Computed values

r²SCAN predicts that ordered Al₀.₂₅In₀.₂₅Ga₀.₅Sb [#16] (1/1 SL) has a formation enthalpy of 0.1 eV/atom. PET-MAD-S 1.6 (machine-learned potential) gives Cs<sub>4</sub>LiAgBi<sub>2</sub> [No. 38] ((2,2) superlattice) a formation enthalpy of -0.5 eV/atom.